Computed values

Q: What does one-shot HSE06 on r2SCAN+rVV10 orbitals and geometries give for a free-standing (101)-cut membrane of rutile-structured TiO₂ (P42/mnm) comprising 6 cationic layers (2×1 supercell of 50 Å², on each face 1 O sites each replaced by 2 Cl) (remark: not checked against measurements; these methods wrongly put other TiO2 phases below rutile)?
A: The relative energy with respect to bulk rutile (P42/mnm) and isolated HCl and H₂O molecules at 0 K is 177.6 meV per cation.

Task: estimate the r2SCAN on HSE06 geometries result for a complex of a substitutional Ga impurity at the Al site and a N monovacancy (Ga_Al–V_N) in wurtzite aluminium nitride (charge 0, spin 1/2, about C1 symmetry, nucleus: Ga with 3 N at 1.97 to 2.00 Å, part of the defect and with the most spin) (remark: the sign means little, as η is near 1).
Answer: nuclear quadrupole coupling constant (NQCC) of gallium-69 9.66 MHz

Q: What does r2SCAN+rVV10//rev-vdW-DF2 give for the reaction Rh(MeCp)(chd)* → Rh(MeCp)* + chd* on Rh(211) precovered with 1.7 (MeCp) per nm² (1.78 nm² cell, chd: 1,3-cyclohexadiene) (remark: the same calculation in rev-vdW-DF2 missed its lab check on clean surfaces' barriers; the layer has a lower arrangement that the search missed; DFT didn't follow the whole path; the slab's lower magnetic state isn't used)?
A: The apparent activation barrier, referenced to the gas-phase reactant is -1.62 eV.

Task: estimate the r2SCAN meta-GGA result for Cl trapped at a vacancy in W (Pm-3n) (the lowest of the inequivalent W sites, vacancies in equilibrium, under 1 bar of Cl2, if no compound forms) (remark: not checked against measurements).
Answer: log10 of the chlorine solubility (atoms per host atom) at 100 °C -65.9, log10 of the chlorine solubility (atoms per host atom) at 400 °C -38.3 and log10 of the chlorine solubility (atoms per host atom) at 800 °C -25.5

Task: estimate the HSE06 hybrid DFT result for a substitutional Ti impurity at the Cd site (Ti_Cd) in zinc-blende cadmium(II) telluride (total magnetization (μB): 1 for q = +1, 2 for q = 0) (remark: such values missed their lab check).
Answer: photoluminescence linewidth at 0 K for recombination of a conduction-band electron with the defect in charge state +1 0.15 eV and emission bandwidth at 0 K for hole capture by a center of charge 0 0.15 eV

Task: estimate the ωB97X-D3(BJ) result for an intermediate of the gas-phase ligand exchange ScCl3 + Ga(CH3)3 → Sc(CH3)Cl2 + Ga(CH3)2Cl (singlet, with both the old and the new bonds).
Answer: ΔS with respect to the free reactants at 298 K and 1 bar -173.2 J/(mol K) and sum of Hirshfeld atomic charges Σq over the fragment from reactant 1 -0.13 e

Q: What does HSE06 hybrid DFT give for N on P's site next to interstitial H in zinc-blende GaP (F-43m) (charge 0, spin 1/2, about C3v symmetry, nucleus: Ga with 4 P at 2.35 to 2.36 Å, 3.7 Å from the atom with the most spin, mean of 3 alike) (remark: the isotropic part lacks core polarization)?
A: The Fermi contact term for ⁶⁹Ga is 114 MHz and the axial hyperfine coupling constant b of ⁶⁹Ga (with A∥ = a + 2b) is 5.19 MHz.

Q: What does r2SCAN meta-GGA give for a complex of a substitutional Sn impurity at the Ga site and a substitutional W impurity at the In site (Sn_Ga–W_In) in indium gallium zinc oxide (P2/m) (cations ordered, In site, first shell of 6 O with mean distance 2.19 Å, m_tot = 1 μB at q = +3 and 2 μB at q = +2) (remark: the same atoms are lower as another defect; the pair isn't bound at some charges; such energies were too low in their lab check)?
A: The vertical excitation energy from the defect level to the CBM, initial charge state +2 is 1.15 eV and the vertical emission energy for recombination of a valence band hole with the defect in charge state +2 is 0.64 eV.

Task: estimate the HSE06-D3(BJ)//r2SCAN+rVV10 result for the reaction O-H* + SiH2(NHtBu)2 → O-SiH2(NHtBu)* + tBuNH2 (first ligand exchange) on hydroxylated m-HfO₂(-111) slab carrying 2.3 terminal OH and 2.3 bridging OH groups per square nanometre (1.31 nm² surface cell) (remark: r2SCAN+rVV10 missed its lab check on barriers; a more strongly bound state lies off this path; the gas binds more strongly elsewhere, from where a barrier would be higher; the path ends above the lowest product, and the step's own rise may be far lower; the saddle may be that of another motion).
Answer: largest energy rise from any state to any later state along the reaction coordinate, including product desorption 0.94 eV

Q: What does ωB97X-D3(BJ) give for gaseous MgPhCl⁻ (doublet, anion of: chloro(phenyl)magnesium)?
A: The Mg(center)–C(ligand) distance is 2.152 Å, the internuclear separation R(Mg–Cl) is 2.315 Å and the θ(C–Mg–Cl) is 113 deg.

Q: What does HSE06//r2SCAN+rVV10 give for the reaction HBr(g) → HBr(surface, split or whole) on originally pristine β-phase Si₃N₄(10-10) surface that has adsorbed 2.3 HBr per square nanometer (surface unit cell of 1.32 nm²) (remark: not checked against measurements; a rebuilt layer, which a real surface needn't reach)?
A: The coverage-averaged reaction energy, 0 → this coverage is -4.20 eV and the mean reaction energy between 1.5 nm⁻² and this coverage is -4.29 eV.

Q: What does r2SCAN+rVV10//rev-vdW-DF2 give for the reaction MoO2Br2(g) + 5 Si2Cl6(g) + 2 H2(g) → MoSi2(s) + 1/2 SiBr4(g) + 15/2 SiCl4(g) + 2 H2O(g) (remark: this method missed its lab check, putting depositions too far uphill)?
A: The electronic energy of reaction is -3.28 eV, the free energy change of the reaction at 200 °C, 1 bar of each gas is -3.96 eV, the free energy change of the reaction at 300 °C, 1 bar of each gas is -4.14 eV and the free energy change of the reaction at 400 °C, 1 bar of each gas is -4.30 eV.

Task: estimate the r2SCAN meta-GGA result for a complex of a substitutional vanadium impurity at the Si site and a C monovacancy in 4H-carborundum (on the C h site and the Si h site, net spin polarization 2 μB in the +1 charge state and 1 μB in the 0 charge state) (remark: the spin is unsure; such values missed their lab check).
Answer: photoluminescence linewidth at 0 K for recombination of a conduction-band electron with the defect in charge state +1 0.37 eV and emission bandwidth at 0 K for hole capture by a center of charge 0 0.38 eV

Q: What does DFT (PBEsol) give for θ-CuAl₂ with Ta substituted on Al sites at the (112)[1-10] symmetric tilt grain boundary (one impurity atom per 0.83 nm²) (remark: not checked against measurements; the fracture surfaces are metastable)?
A: The change in ideal work of separation per segregant atom, Rice-Wang thermodynamic model, segregant at its most favourable site on either fracture surface (negative if embrittling) is 0.23 eV.

Task: estimate the r2SCAN-D4//ωB97X-D3(BJ) result for the gas-phase abstraction reaction of Al(CH₃)₂Cl with NH₂ to give Al(CH₂)(CH₃)Cl and NH₃.
Answer: Δ_rH(298 K) -33.2 kJ mol⁻¹

Q: What does harmonic transition-state theory on RPBE//rev-vdW-DF2 give for CH₃CH₂I* → CH₂CH₂I* + H* on Ru(0001) precovered with 0.6 cymene nm⁻² (1.59 nm² cell, cymene: p-cymene) (remark: the saddle is mainly another motion than the bond's breaking; may be too fast, as any rise to the separated fragments isn't counted; a reactant or product has no intact minimum; further bonds break past the saddle)?
A: The log10(k_f/s⁻¹) at 200 °C is 11.7, the log10(k_f/s⁻¹) at 300 °C is 11.9 and the log10(k_f/s⁻¹) at 400 °C is 12.1.

Task: estimate the r2SCAN meta-GGA result for the Al-P pair (Al on Mo's site and P on Mo's site) in Mo (Im-3m) (108-site supercell, 3.23 Å apart, on lattice sites 3.15 Å apart, sharing 4 host neighbours).
Answer: minimum P-Mo distance 2.72 Å and displacement of P from the ideal lattice site 0.02 Å

Task: estimate the PBEsol on r2SCAN geometries result for K on Ni's site in NiSi2 (Fm-3m) (rich limits set by the pure elements or spontaneous vacancies, ignoring other compounds) (remark: not checked against measurements).
Answer: K impurity formation energy in the Ni-rich limit, referenced to bulk K 8.09 eV and K impurity formation energy in the Si-rich limit, referenced to bulk K 6.74 eV

Task: estimate the r2SCAN meta-GGA result for W on Si's site near the interface of pseudomorphic Si0.75Ge0.25 on Si(001) (Si side of interface 1, 2.0 Å in, site bound to 4 Si) (remark: one site in one model).
Answer: defect transition level (0/-1) above E_V of Si₀.₇₅Ge₀.₂₅ 0.51 eV

Q: What does r2SCAN meta-GGA give for an O vacancy with added N near the interface of amorphous Al2O3 on amorphous InGaZnO4 (6.6 Å into the amorphous InGaZnO4 from interface 2) (remark: one site in one model; includes a wider rearrangement of the stack; its depth differs with its charge; not checked against measurements)?
A: The energy required to remove the N atom to a free neutral atom at fixed defect charge +1 is 2.71 eV.

Task: estimate the binary-encounter-Bethe (BEB) theory on G0W0 levels//ωB97X-D3(BJ) result for gaseous ZnH(NEtMe) (name: (ethylmethylamido)hydridozinc) (remark: not checked against measurements).
Answer: total electron ionization cross section at 50 eV 13.6 Å², total electron ionization cross section at 70 eV 14.6 Å², total electron ionization cross section at 100 eV 14.4 Å², total electron ionization cross section at 200 eV 12.0 Å², total electron ionization cross section at 500 eV 7.45 Å² and total electron ionization cross section at 1000 eV 4.67 Å²

Task: estimate the HSE06 hybrid DFT result for Mo on Ga's site in GaAl3P4 (P-43m) (an ordered alloy, with the pure elements as reservoirs) (remark: a hybrid suits this metal reservoir poorly; not checked against measurements).
Answer: defect formation energy E^f for a mid-gap Fermi level 2.56 eV, equilibrium charge state for a mid-gap Fermi level 1 e, ΔE_f(q = +1) with the Fermi energy at the VBM 1.40 eV, ΔE_f(q = 0) with the Fermi energy at the VBM 2.72 eV and ΔE_f(q = -1) with the Fermi energy at the VBM 4.64 eV

Q: What does CCSD(T)//ωB97X-D3(BJ) give for the gas-phase dissociative electron attachment e⁻ + BMe2(OPh) → BMe2 + OPh⁻ (remark: not checked against measurements)?
A: The E_th (thermochemical, 0 K) is 2.86 eV.

Q: What does BEEF-vdW on rev-vdW-DF2 geometries give for an ordered monolayer of the phosphonic acid C18H39O3P (R-PO(OH)2 → RPO3H* + H*, R = octadecyl, H* on a surface anion) on bare RuO2(110) (2.55 molecules per nm², 1 per cell) (remark: not checked against measurements; r2SCAN+rVV10's magnetism here may be an artefact; without spin, though the layer may be magnetic)?
A: The reaction energy per molecule relative to the uncoated surface and gas-phase molecules (negative = favorable) is -4.13 eV.